First-principles data

Compound, Space group, Case, observed, Theory, Remark, Result
Ga2Cu13, C2/m, (010) surface, -, r2SCAN meta-GGA, -, surface energy σ 1.6 J m⁻²
Mg7Al22O40, Cm, (001) surface, -, r2SCAN meta-GGA, may be polar, surface energy σ 2.9 J m⁻²
CeCs2Cl6, P-3m1, -, CeCs2Cl6 (phase not stated): formation enthalpy -1974.1 kJ/mol (298 K), r2SCAN meta-GGA, -, ΔEf -2.4 eV atom⁻¹
Hf4CN3, P63/mmc, -, -, r2SCAN meta-GGA, -, net spin moment 0.0 μ_B/atom
V3HfO9, Cc, -, -, HSE06 hybrid DFT, -, ΔEf -2.7 eV atom⁻¹
GaNb4C3, P63/mmc, -, -, r2SCAN meta-GGA, -, net spin moment 0.0 μ_B/atom
LaSb3Te6, P21/m, -, -, r2SCAN+rVV10, -, net spin moment 0.0 μ_B/atom
Mg2SiO4, Cmc21, -, "Mg2SiO4 (forsterite, Pnma): band gap 8.7 eV (300 K, normal-incidence specular reflectance)", HSE06 hybrid DFT, -, calculated lowest direct bandgap 6.75 eV
FeLiO2, Pna21, transition: Néel, -, HSE06 fit to orders, -, molecular-field Néel point (HSE06 fit to ordered spin states) 981 K; Curie–Weiss temperature ΘCW from a spin-model fit to HSE06 energies of magnetic orders -1002 K; magnon bandwidth from HSE06 energy mapping 102 meV; HSE06 magnon velocity vm by the energy-mapping method 31.3 km/s
SrLiAs, Pnma, -, -, HSE06 hybrid DFT, -, HSE06 Young's modulus 70 GPa; shear modulus 29 GPa; K_HSE06 41 GPa; isotropic aggregate Poisson's ratio 0.215
NbInO3, Fd-3m, -, -, r2SCAN meta-GGA, -, net spin moment 0.0 μ_B/atom
CoFe4, I4/mmm, -, -, r2SCAN meta-GGA, -, mass density 8.12 g/cc; energy above the lowest-energy combination of other phases -6 meV atom⁻¹; cohesive energy 4.79 eV atom⁻¹; D(EF) 0.41 per eV per atom
Fe4PrB4, P42/n, nonmagnetic calculation, -, r2SCAN meta-GGA, -, shear modulus 142 GPa; Young's modulus 354 GPa
SiSeS, P21/c, -, -, DD-RSH-CAM with spin-orbit coupling, -, calculated VBM–CBM gap 4.7 eV
Ir12Mg2Si7, P-6, -, -, "PBEsol+DMFT at 600 K with a fixed double counting, paramagnetic", -, paramagnetic DMFT band gap 0.0 eV; DMFT mass renormalization 1.08; electronic specific heat coefficient γ per formula unit from dynamical mean-field theory 13.5 mJ/(mol K²); largest instantaneous local magnetic moment along one axis from DMFT 1.28 Bohr magnetons; largest long-lived local moment along one axis in paramagnetic DMFT 0.06 Bohr magnetons
CaRbBr3, Pnma, -, -, r2SCAN meta-GGA, -, ΔEf -2.2 eV atom⁻¹
orthorhombic BeSiN2, Pna21, -, -, "diffusion Monte Carlo on cohesion (with LDA's fixed nodes, against r2SCAN+rVV10)", -, DMC correction to the cohesive energy -0.16 eV atom⁻¹
CoMn2, I4/mmm, -, -, r2SCAN meta-GGA, -, volume 13 Å^3/atom
PbPd5As, P4/mmm, -, -, DFT (PBEsol), -, volume 16 Å^3/atom
Fe4ZrY, F-43m, -, -, r2SCAN meta-GGA, -, mass density 7.09 g/cc; energy above the lowest-energy combination of other phases 36 meV atom⁻¹; cohesive energy 4.82 eV atom⁻¹; D(EF) 0.30 per eV per atom
POBr3, Pnma, -, -, DD-r2SCANH with spin-orbit coupling, -, DD-r²SCANH Eg(min. direct) − Eg(fundamental) 0.02 eV
Ga2Au3Mg, P-3m1, -, -, r2SCAN meta-GGA, -, net spin moment 0.0 μ_B/atom
(HPOI3)(AsF6), Pnma, -, -, r2SCAN+rVV10, -, shear modulus 7 GPa; Young's modulus 17 GPa
CdBa2Te3, Pnma, -, -, "a photovoltaic cell's simulation (drift-diffusion, with HSE06's gap and AMSET on r2SCAN's bands)", -, PV cell efficiency (lamp illumination) 13.99 %; PV cell fill factor in lamplight 76 %; short-circuit photocurrent normalised to incident optical power from the lamp 189 mA/W; Voc under lamp light 0.98 V